{"compound": "KEuSiS4", "space_group": "No. 11", "method": "DFT-r2SCAN", "volume dependence of the magnetic moment, ∂ln m/∂ln V": 0.22, "bulk modulus −V(∂P/∂V) [GPa]": 22.4}
{"compound": "strontium lead chloride SrPbCl4", "space_group": "No. 141", "method": "r2SCAN shifted to the HSE06 gap with spin–orbit coupling", "optical absorption edge at 1 μm⁻¹ (direct transitions only) [eV]": 4.55, "calculated absorption edge offset above E_g [eV]": 0.29, "optical absorption edge at 10 μm⁻¹ (direct transitions only) [eV]": 4.65, "α_direct at λ = 589 nm [per μm]": 0.00, "ideal solar cell efficiency for a 0.5 μm thick absorber with direct absorption only [%]": 0.0}